Calculated properties

According to PBEsol, MgNaAgSnS₄ (I4̄, #82) has an atomic volume of 24.4 A^3/atom.